the dissociation of adsorbed CH3CH2C(O)CHCCHC into adsorbed CH3CHC(O)CHCCHC and H on Ru(0001) was studied in harmonic transition-state theory on optB88-vdW//rev-vdW-DF2 (remark: the same calculation in rev-vdW-DF2 missed its lab check on barriers), where its lg(k_fwd/s⁻¹) at 200 °C equals 9.0, its lg(k_fwd/s⁻¹) at 300 °C equals 9.7, its lg(k_fwd/s⁻¹) at 400 °C equals 10.2 and its log10 kb (s⁻¹ per site, unit coverages) at 300 °C equals 7.9.

the dissociation of adsorbed NH2N into adsorbed NH2 and N on Mo(321) was studied in harmonic transition-state theory on rev-vdW-DF2 (remark: this method missed its lab check on barriers), where its lg(k_fwd/s⁻¹) at 200 °C equals 8.8, its lg(k_fwd/s⁻¹) at 300 °C equals 9.6, its lg(k_fwd/s⁻¹) at 400 °C equals 10.2 and its log10 kb (s⁻¹ per site, unit coverages) at 300 °C equals -11.8.